Computed values

Compound & Symmetry & Functional & Density of electronic states g(E) within roughly 0.2 eV on either side of the Fermi level [states/eV per atom] \\
\hline
PbSi4C3Ge2 & P3m1 & LDA & 0.175 \\